When LaPd₇Zn₅ (space group Imm2) is calculated with r²SCAN, the reflectance at 450 nm is 52 %, the reflectance at 550 nm is 55 %, the reflectance at 633 nm is 56 % and the reflectance at 650 nm is 56 %.
We ran r2SCAN+rVV10 on Tl2CaNpS4 (space group P2/m) and found that its average electron effective mass is 4.00 mₑ.
We ran r²SCAN on Mg₃AgAl₃Ge₂ (space group P6̄2m) (remark: metallic, and in good metals electrons carry most of the heat) and found that its electronic part of the thermal conductivity at 300 K derived from the electrical resistivity via the W–F law is 31 W/(m K), its K/μ is 1.90, its vl is 5.53 km/s, its shear sound velocity is 3.08 km/s, its average acoustic velocity is 3.43 km/s, its Debye characteristic temperature is 388 K and its theoretical minimum κL is 0.94 W/(m K).
We ran r2SCAN+rVV10 on Sc₅GeBi₄ (space group I4/m) and found that its worst-axis ρ0λ is 34.3 ×10⁻¹⁶ Ω m².